Calculated properties

Calculations on orthorhombic intermetallic AgZn6Ga5 (Pmmm, no. 47) with r²SCAN yield a shortest Ga–Ga distance of 2.45 Å, a shortest Zn–Zn distance of 2.46 Å, a dNN(Ag–Zn) of 2.72 Å and a dNN(Zn–Ga) of 2.72 Å. Measurements on Ho (P63/mmc) find a longitudinal speed of sound of 3.04 km/s (298 K) and a transverse speed of sound of 1740 m/s. Measurements on Ho (hexagonal close-packed, P63/mmc) find a Debye temperature of 161 K. With r²SCAN, we obtain for cubic Ho (Fm-3m, no. 225) (remark: metallic, and in good metals electrons carry most of the heat) a B/G of 1.85, a longitudinal acoustic velocity of 2.81 km/s, a sound velocity vT (shear mode) of 1.57 km/s, a mean acoustic wave velocity of 1.75 km/s, a characteristic Debye temperature Θ of 166 K and a minimum lattice thermal conductivity κ_min of 0.34 W/m·K. With r2SCAN+rVV10 shifted to the HSE06 gap, we obtain for orthorhombic CeCs2AsS3Cl2 (Pnma, no. 62) an optical absorption edge at 1 μm⁻¹ (direct transitions only) of 3.03 eV, a computed onset–gap separation (E_onset − E_gap) of 0.01 eV, an optical absorption edge at 10 μm⁻¹ (direct transitions only) of 4.73 eV, an α at 589 nm (direct transitions only) of 0.00 per μm and a limiting efficiency of a 0.5-micrometre-thick solar cell based on the direct absorption spectrum of 2.2 %. Calculations on orthorhombic barium palladium arsenide Ba4Pd5As5 (Cmcm, no. 63) with r²SCAN yield a Bader partial charge averaged over Ba sites of 1.32 e, a Bader partial charge averaged over Pd sites of -0.42 e and a Bader partial charge averaged over As sites of -0.63 e. Calculations on BaCa2Ag3 (P4/mmm) with r²SCAN yield a Bader partial charge averaged over Ba sites of 1.08 e, a Bader partial charge averaged over Ca sites of 1.34 e and a Bader partial charge averaged over Ag sites of -1.25 e. With r²SCAN, we obtain for HfAgAu4 (C2/m) an elastic stiffness C11 of 230 GPa, an elastic stiffness C12 of 127 GPa, an elastic stiffness C13 of 72.8 GPa, an elastic stiffness C22 of 245 GPa, an elastic stiffness C23 of 120 GPa and an elastic stiffness C33 of 220 GPa. Calculations on monoclinic intermetallic Y8PdGa2 (C2/m, no. 12) with r²SCAN yield a bare plasma frequency ωpl of 1.70 eV, a square root of the mean-square Fermi velocity of 2.09 ×10⁵ m/s, an electrical resistivity times electron MFP of 37.9 ×10⁻¹⁶ Ω m², a lowest Drude plasma frequency of 1.60 eV, a ħω_p (max) of 1.79 eV and a resistivity–mean free path product along the best axis of 34.1 ×10⁻¹⁶ Ω m². With r²SCAN, we obtain for hexagonal GaAuCuMg3Y3 (P-6, no. 174) a hyperbolic bandwidth of 0.00 eV and an average interband dielectric loss factor ε″ over the 800–2500 nm band of 36. With r²SCAN, we obtain for Nb2Te4O13 (P-1) a Bader partial charge averaged over Nb sites of 2.92 e, a Bader partial charge averaged over Te sites of 2.46 e and a Bader partial charge averaged over O sites of -1.21 e. With r²SCAN, we obtain for orthorhombic terbium nickel silicide TbNi4Si (Cmmm, no. 65) a ρλ product along the least favorable axis of 15.1 ×10⁻¹⁶ Ω m². Calculations on Tl4GeCl6 (Cc) with r2SCAN+rVV10 yield a Tl 6s PDOS per atom integrated over occupied states of 1.9, an occupied Tl 6s band centre relative to the VBM of -3.25 eV, a Tl 6p PDOS per atom integrated over occupied states of 0.8, a Ge 4s PDOS per atom integrated over occupied states of 1.8, an occupied Ge 4s band centre relative to the VBM of -5.52 eV and a Ge 4p PDOS per atom integrated over occupied states of 1.7. With HSE, we obtain for orthorhombic silver chromium titanium sulfide AgCrTiS4 (I2_12_12_1, no. 24) a computed energy gap of 0.68 eV.